Simulation summary

When InGaZnO<sub>4</sub> in the R3m structure with 11.1% Ce occupancy of the In positions (dopant density 1.4×10²¹ cm⁻³) (crystal with Ga and Zn in separate layers, periodic array of neutral dopants, at the undoped r2SCAN lattice, no spin-orbit coupling) is calculated with LAK on r2SCAN geometries (remark: not checked against measurements; dopant states pin the Fermi level, so the carrier count is an estimate), the mean energy of the minority-spin Ce f level in the conduction band (above the valence band edge) is 5.16 eV, the bottom of the minority-spin Ce f level in the conduction band (above the valence band edge) is 4.96 eV, the top of the minority-spin Ce f level in the conduction band (above the valence band edge) is 5.58 eV, the filling of the minority-spin Ce f level in the conduction band is 0.0 % and the share on Ce of the minority-spin Ce f level in the conduction band is 87 %.